First-principles data

Calculations on the breaking of the Si-O bond in a cluster model of SiO2, Si(OSiH3)2(OH)-OSiH3, on reaction with NH3 in the aqueous phase (associative pathway, 3 additional explicit waters, etchant concentration 1 mol/L) with ωB97M-V/SMD//B3LYP-D4 (remark: this method missed its lab check) yield a Gibbs free energy of the reactant complex relative to the separated reactants at 25 °C of 11.8 kJ/mol, a ΔG‡(TS1) vs. separated reactants (Si–N formation, 25 °C) of 58.3 kJ/mol, a ΔG of the first intermediate (adduct) vs. separated reactants at 25 °C of 44.3 kJ/mol, a G(TS2) − ΣG(isolated reactants) for the Si–O bond-forming step at 25 °C of 82.0 kJ/mol, a relative Gibbs energy of the adduct INT2 (25 °C, separated reactants as zero) of 76.9 kJ/mol and a relative free energy of TS3 (2 H transfers, 25 °C, isolated reactants = 0) of 113.2 kJ/mol.

Calculations on the Lu–W pair (neutral atoms, isolated) (lowest-energy electronic state found) with scalar-relativistic r2SCAN yield a highest occupied orbital eigenvalue εH at 0.4 Å of -2.62 eV, a highest occupied orbital eigenvalue εH at 0.45 Å of -3.49 eV, a highest occupied orbital eigenvalue εH at 0.5 Å of -1.97 eV, a highest occupied orbital eigenvalue εH at 0.6 Å of -5.18 eV, a highest occupied orbital eigenvalue εH at 0.7 Å of -5.55 eV and a highest occupied orbital eigenvalue εH at 0.8 Å of -5.62 eV.

Calculations on an O atom (neighbours Ga at 1.80 Å (which has 4 O), Ga at 2.06 Å (6 O), In at 2.11 Å (5 O); 3.51 Å from the defect) at an O vacancy (charge 0; the missing O was bonded to 1 In, 1 Ga and 2 Zn; nearest metals Zn at 1.6 Å, Zn at 1.7 Å, In at 2.1 Å, Ga at 2.9 Å and Ga at 3.7 Å) in amorphous In-Ga-Zn oxide (In:Ga:Zn = 1:1:2) (1 eV broadening, energy scale calibrated to ZnO's measured peak) with LAK with a full core hole on r2SCAN geometries (remark: such values missed their lab check; a learned potential made the glass; includes a lasting rearrangement of the glass) yield an O K-edge onset energy (σ = 0.25 Mb) of 531.66 eV, an E_centroid (O K-edge XAS, 528–548 eV) of 538.70 eV, an O K-edge XANES peak energy (peak 1 of 4) of 533.3 eV, a photon energy of O K-edge absorption peak 2 of 4 of 535.5 eV, an O K-edge absorption peak energy (3rd of 4 peaks) of 540.1 eV and an O K-edge XANES peak energy (peak 4 of 4) of 546.6 eV.

Calculations on the arsenic-nitrogen pair (As_{Si}–N_{i}) in silicon-I (charge +1, spin 1/2, about C1 symmetry, nucleus: Si with 1 N at 1.74 Å, 2 Si at 2.33 to 2.46 Å and 1 As at 2.40 Å, 2.98 Å from the atom with the most spin) with HSE06 (remark: this charge is never the stable one) yield a Voronoi atomic spin population ρ of 0.016 electrons, an integrated s spin density inside the atomic PAW sphere of 0.008 electrons, a local p-channel spin population (PAW-sphere projection) of 0.004 electrons and a d-orbital spin population in the atom's PAW sphere of 0.001 electrons.